r2SCAN+SOC gives a (10-10)-oriented intermetallic La2Sc surface [R32] (thickness t = 5.3 Å) an E_vac − EF of 3.03 eV.
PBEsol gives copper replacing cobalt in cesium cobalt chloride CsCoCl3 [P63/mmc] (with 16.7% copper) a DOS within ~0.4 eV of EF of 0.641 states/eV per atom, a near-EF spin polarization of -76.39 %, a total spin magnetic moment of the cell of 16 Bohr magnetons and a maximum atom-resolved spin moment of 2.474 Bohr magnetons.
DD-r2SCANH predicts that Li substituting for Si (site 1 of 2) in coesite (SiO2) [C2/c] (1 in 8) has a calculated energy gap between occupied and unoccupied states of 4.279 eV, a total spin magnetic moment of the cell of 3 Bohr magnetons and a maximum atom-resolved spin moment of 0.760 Bohr magnetons.
r2SCAN predicts that Cd substituting for Al in FeAl [Pm-3m] (1 in 16) (remark: doubtful: the cells may be in different spin or electronic states, so their differences needn't come from the stated change) has a DOS within ~0.4 eV of EF of 0.812 states/eV per atom, a near-EF spin polarization of -33.84 %, a total spin magnetic moment of the cell of 10.44 Bohr magnetons and a maximum atom-resolved spin moment of 2.159 Bohr magnetons.
HSE06 gives LaTl2BiSe4 [P2/m] an average electron effective mass of 0.20 m_0.
HSE06 predicts that the (10-10) surface of MnNi5 [P-62m] (11.1 Å film) (remark: doubtful: it includes the strain energy of another functional's geometry) has a surface formation energy of 1.57 J/m².
r2SCAN+rVV10 predicts that selenium replacing chlorine (site 2 of 3) in alpha-TcCl3 (1 of 18 replaced) has a total spin magnetic moment of the cell of 1 Bohr magnetons and a maximum atom-resolved spin moment of 1.039 Bohr magnetons.
GAM gives a (010)-oriented intermetallic Au3GaSn surface [P21/m] (thickness t = 8.4 Å) an E_vac − EF of 4.39 eV.